| Crystal | Symmetry | Case | Theory | Remark | Substitutional energy [eV] |
|---|---|---|---|---|---|
| SrHBr | P4/nmm | Te substituting for Br, 1 in 16 | PET-OMat-S (machine-learned potential) | - | 1.83 |
| hexagonal Nb4C2PS | #187 | B incorporated on the C sublattice, (0001)-oriented, in-plane biaxial strain of +2.4%, 1 of 8 sites doped | r2SCAN | - | -0.31 |
| monoclinic Sb4SSe3I4 | #6 | Cl incorporated on the Se sublattice (site 2 of 3), 1 out of 6 | optB88-vdW | - | 0.07 |
| trigonal In2Ga3AlN6 | #156 | O incorporated on the N sublattice (site 2 of 6), 1 out of 18 | r2SCAN | doubtful | -1.54 |
| orthorhombic ordered Ge0.25Si0.75O2 | #65 | B incorporated on the Si sublattice (site 2 of 2), 1 out of 6 | revPBE+D3(BJ) | doubtful: it includes the strain energy of another functional's geometry | 6.02 |
| monoclinic Nb6AsP5 | #8 | Zr incorporated on the Nb sublattice (site 4 of 6), 1 out of 18 | PBEsol | doubtful: it includes the strain energy of another functional's geometry | -0.32 |
| orthorhombic LiP5 | #33 | Si incorporated on the P sublattice (site 5 of 5), 1 out of 20 | PET-OMat-S (machine-learned potential) | - | 1.25 |
| monoclinic ordered Mg0.5Zn0.5O | #8 | Sn incorporated on the Zn sublattice (site 2 of 3), 1 out of 6 | PBE | doubtful: it includes the strain energy of another functional's geometry | 1.68 |
| GaP | - | Pb incorporated on the Ga sublattice, 1 out of 16 | PET-OMat-S (machine-learned potential) | - | 1.92 |
| GaAlP2 | P-4m2 | Hg substituting for Ga, 1 in 8 | LDA | doubtful | 1.87 |
| ZrO2 | P42/nmc | F substituting for O, 1 in 16 | AM05 | doubtful: it includes the strain energy of another functional's geometry | 1.61 |
| rock-salt YAs | - | Si incorporated on the As sublattice, 1 out of 16 | MACE-MPA-0 (machine-learned potential) | - | 2.14 |
| CdHgSTe | R3m | P substituting for S, 1 in 7 | PET-MAD-S 1.6 (machine-learned potential) | - | 1.01 |
| cubic ordered Cd0.75Zn0.25Te | #215 | Cl incorporated on the Te sublattice, 1 out of 16 | PBE | - | 0.28 |
| BaHg | Pm-3m | Zn substituting for Hg, 1 in 16 | PET-MAD-S 1.6 (machine-learned potential) | - | 0.84 |
| hexagonal MgCd2S3 | #186 | Hg incorporated on the Cd sublattice (site 2 of 2), 1 out of 12 | PET-OMat-S+D3(BJ) (machine-learned potential) | - | 1.00 |
| rhombohedral Mg4InSb | #166 | Ga incorporated on the Sb sublattice, 1 out of 4 | LDA | - | 0.38 |
| monoclinic ordered In0.6Al0.4P0.8As0.2 | #8 | Pb incorporated on the In sublattice (site 2 of 3), 1 out of 9 | PBEsol | - | 1.53 |
| α-SrSi2 | - | As incorporated on the Si sublattice, 1 out of 16 | PBE | doubtful: it includes the strain energy of another functional's geometry | -0.14 |
| trigonal TaWMoN3 | #156 | Bi incorporated on the Ta sublattice, 1 out of 4 | optB88-vdW | doubtful: it includes the strain energy of another functional's geometry | 7.36 |
| monoclinic ordered SnS0.75Se0.5Te0.75 | #6 | Br incorporated on the Se sublattice (site 1 of 2), 1 out of 4 | rVV10 | doubtful: it includes the strain energy of another functional's geometry | -0.84 |
| rhombohedral ordered Mg0.2Cd0.4Zn0.4S | #160 | Se incorporated on the S sublattice (site 2 of 5), 1 out of 20 | SevenNet-l3i5 (machine-learned potential) | - | 0.39 |
| monoclinic AlAsN2O | #9 | Hg incorporated on the Al sublattice, 1 out of 6 | PBEsol | - | 7.37 |
| trigonal InGa2As2Sb | #156 | Te incorporated on the Sb sublattice, 1 out of 4 | LDA | - | 0.18 |
| rhombohedral TaMoS2Se2 | #160 | P incorporated on the Se sublattice (next to 3 Mo), 1 out of 8 | MACE-MPA-0 (machine-learned potential) | doubtful: it includes the strain energy of another functional's geometry | 1.10 |
| tetragonal TiWCo6 | #123 | Zr incorporated on the Ti sublattice, 1 out of 4 | PET-MAD-S 1.6 (machine-learned potential) | - | 0.62 |
| hexagonal LaRu3Si2 | #191 | Ba incorporated on the La sublattice, 1 out of 6 | PET-OMat-S (machine-learned potential) | doubtful: this method may have relaxed the cell to another structure than the given one | 1.79 |
| tetragonal PdAu2Cu5 | #123 | Li incorporated on the Au sublattice (next to 8 Cu and 4 Pd), 1 out of 8 | PBE | - | -0.32 |
| cubic Li2CdPb | #225 | Mg incorporated on the Cd sublattice, 1 out of 8 | PBEsol | doubtful | 0.03 |
| cubic AuSb2 | #205 | Ga incorporated on the Au sublattice, 1 out of 8 | MACE-MPA-0 (machine-learned potential) | - | 0.51 |
| rhombohedral ordered In0.5Ga0.5Se | #160 | Br incorporated on the Se sublattice (next to 3 Ga), biaxially strained by +2% in the ordered crystal's own (0001) plane, 1 out of 14 | SevenNet-0+D3(BJ) (machine-learned potential) | - | -0.30 |
| trigonal V3Co2NiSi3 | #156 | Zn incorporated on the Ni sublattice, 1 out of 4 | r2SCAN | doubtful: it includes the strain energy of another functional's geometry | 1.96 |